Computed values

Ge4C(110) [C2/m, monoclinic], 7.2 Å thick film / r2SCAN / electron work function: 4.41 eV